{"formula": "monoclinic AuLiI4", "sg": "P2_1/c", "case": "neutral V(I) defect (2-fold site), periodic cell with 24 atoms", "xc": "PBE+D3(BJ)", "mean outward shift of the defect site's first shell of neighbours [Å]": 0.195, "largest shift of a host atom [Å]": 0.317}
{"formula": "rhombohedral TaSiC2", "sg": "R3m", "case": "neutral Si(Ta) defect, periodic cell with 28 atoms", "xc": "GGA-PBE", "mean outward shift of the defect site's first shell of neighbours [Å]": -0.147, "largest shift of a host atom [Å]": 0.184}
{"formula": "tetragonal cadmium diarsenide (CdAs2)", "sg": "I4_122", "case": "neutral As(Cd) defect, periodic cell with 24 atoms", "xc": "GGA-PBEsol", "mean outward shift of the defect site's first shell of neighbours [Å]": -0.014, "largest shift of a host atom [Å]": 0.057}
{"formula": "Hf3ZrCN3", "sg": "Pmm2", "case": "neutral N vacancy (site 2 of 3), 32-atom cell", "xc": "GGA-PBEsol", "mean outward shift of the defect site's first shell of neighbours [Å]": 0.063, "largest shift of a host atom [Å]": 0.087}